rhombohedral GaYRb2Br6 in R-3, using the Rb2ScGaBr6 cell parameters | DFT (PBEsol) | calculated smallest direct gap 2.677 eV
Au3VSSe3 in R3m | MN12-L | calculated smallest direct gap 1.000 eV
trigonal W4S5Se3 in P3m1 | HSE06+D3(BJ) | calculated smallest direct gap 1.272 eV
hexagonal ScRbO2 in P63/mmc, at 6 gigapascals | DFT (PBEsol) | calculated smallest direct gap 3.881 eV
Pb7SnTe8 in Fm-3m | r²SCAN0 | calculated smallest direct gap 1.498 eV
Hf2TiS4Se2 in P3m1, on the lattice of Hf2SnS4Se2 | r²SCAN+rVV10 | calculated smallest direct gap 0.544 eV
orthorhombic Al2Ga3AsSb4 in Imm2, +0.75% axial strain in the [010] direction | DFT (r2SCAN) | calculated smallest direct gap 0.622 eV
AlNbO4 in I-4m2, started as I-4m2 | hybrid DFT (HSE06) | calculated smallest direct gap 3.245 eV | direction-averaged hole mass m_h (harmonic mean) 2.610 m_e